Ga4BAs5 (space group R3m), +0.5% uniaxial strain along [11-20] / r2SCAN+D4 / cell volume per atom 20.8 A^3/atom
Ga3Mg6SiGe2 (space group C2) / PET-OMat-S (machine-learned potential) / Voigt–Reuss–Hill shear modulus 20.89 GPa / Young's modulus (Voigt–Reuss–Hill average) 55.22 GPa / highest Γ-point phonon frequency of the simulation cell 299.3 1/cm / energy of mixing ΔE_mix (reference states: Mg2GaSi and Mg2GaGe, both in space group Amm2) 0.845 meV per atom / νH 0.322 / longitudinal sound velocity vl (polycrystalline) 4.661 km s⁻¹
CaSr2As2 (calcium strontium arsenide) (space group P-3m1) / PET-MAD-S 1.6 (machine-learned potential) / bulk elastic modulus 36 GPa
CaAgInSi2 (calcium silver indium silicide) (space group I-4m2) / MACE-MPA-0 (machine-learned potential) / elastic modulus C44 8.09 GPa / νH 0.389 / longitudinal sound velocity vl (polycrystalline) 3.956 km s⁻¹ / polycrystalline shear wave velocity 1.688 km s⁻¹ / ΘD (elastic) 206.3 K
LaAg2HgSi (lanthanum silver mercury silicide) (space group I4mm) / HISS / electronic DOS in a window of about ±0.2 eV centered on the Fermi energy 0.328 states/eV per atom
Ga4NAs2Sb (space group I-42m) / HSE06 hybrid DFT / E_f -0.28 eV/atom
LiZrRuP (lithium zirconium ruthenium phosphide) (space group F-43m) / SCAN+rVV10 / direction-averaged hole mass mh (harmonic mean) 0.625 m_0
Na4ZnAs2 (sodium zinc arsenide) (space group R-3m), -2.4% biaxial strain in the (0001) plane / HSE06 hybrid DFT / out-of-plane strain ε⊥ for the (0001) orientation 0.745 %